I2Br (space group C2) by evGW0@r2SCAN (remark: doubtful: the step to a band edge, which was taken from another method's bands, may not hold here) → calculated minimum vertical band gap 3.069 eV